| Compound | Space group | Case | lab value | Functional | Result |
|---|---|---|---|---|---|
| orthorhombic Al2Ca5N8Si2 | Pbcn | - | - | r2SCAN | ΔH_f -1.4 eV atom⁻¹ |
| tetragonal HfMg2Se4 | P4_122 | - | - | r2SCAN+rVV10 | magnetic moment per atom 0.0 μB per atom |
| tetragonal AgTe2Y | P-42_1m | - | - | HSE06 | calculated minimum direct band gap 1.49 eV; calculated fundamental gap including spin–orbit effects 1.38 eV |
| CaZrTeO6 | P312 | (10-12) surface | - | r2SCAN | γ_surf 1.0 J m-2 |
| monoclinic H2MgO4Sn(11-1) surface | Pm | - | - | r2SCAN+rVV10 | γ_surf 1.1 J m-2 |
| rhombohedral Cl8In2Mg3 | R-3m | - | - | r2SCAN+rVV10 | modulus of elasticity in shear 9 GPa; Young's modulus E 22 GPa |
| hexagonal CoGeNi | P6_3/mmc | - | - | r2SCAN | ΔH_f -0.1 eV atom⁻¹ |
| triclinic F8Fe8Mg4O32S7Se | P1 | - | - | r2SCAN+U | bulk elastic modulus 69 GPa |
| W3Mo2O15 | P21/m | - | - | r2SCAN+U+rVV10 | average volume per atom 12 Å³/atom |
| orthorhombic CoMn2Sn3 | Cmmm | - | - | r2SCAN | modulus of elasticity in shear 47 GPa; Young's modulus E 114 GPa |
| monoclinic LiO6RhSi2(110) surface | C2/c | - | - | r2SCAN | r2SCAN molecular adsorption energy of CH4 -0.31 eV |
| tetragonal Ga2Ge3Os3 | P-4n2 | - | - | r2SCAN | magnetic moment per atom 0.0 μB per atom |
| TiNiSn | F-43m | - | density 7.14 g/cm³ (AgAsMg type, powder, X-ray density) | LAK | mass per unit volume 6.94 g/cc |
| monoclinic BLa2N3(100) surface | P2_1/c | - | - | r2SCAN | VBM depth below vacuum 2.9 eV |
| orthorhombic CaO6SbTa(010) surface | Pna2_1 | - | - | r2SCAN | VBM depth below vacuum 6.9 eV |
| orthorhombic AlNaTe2 | Fdd2 | - | - | r2SCAN+rVV10 | magnetic moment per atom 0.0 μB per atom |